Calculated properties

Crystal  Space group  Theory  Result
Ag8TeSe2  Cm  r²SCAN  Ag 4d electron count per atom (filled states) 9.9; occupied Ag 4d band centre relative to E_F -4.57 eV; Te 5s electron count per atom (filled states) 1.9; occupied Te 5s band centre relative to E_F -11.86 eV; Te 5p electron count per atom (filled states) 4.7; occupied Te 5p band centre relative to E_F -3.48 eV
ScAg2Sn  Pmmn  r²SCAN  Sc 3d electron count per atom (filled states) 1.9; occupied Sc 3d band centre relative to E_F -1.85 eV; Ag 4d electron count per atom (filled states) 9.8; occupied Ag 4d band centre relative to E_F -5.21 eV; Sn 5s electron count per atom (filled states) 1.5; occupied Sn 5s band centre relative to E_F -7.92 eV
tetragonal ZnGa₅Al₄  I4, #79  r²SCAN  Al 3p electron count per atom (filled states) 2.0; occupied Al 3p band centre relative to E_F -4.01 eV
triclinic RbCr₂F₁₂  P1, #1  r²SCAN+U+rVV10  Rb 4p electron count per atom (filled states) 6.0; occupied Rb 4p band centre relative to E_F -7.36 eV; Cr 3d electron count per atom (filled states) 3.6; occupied Cr 3d band centre relative to E_F -5.24 eV; F 2p electron count per atom (filled states) 5.4; occupied F 2p band centre relative to E_F -3.24 eV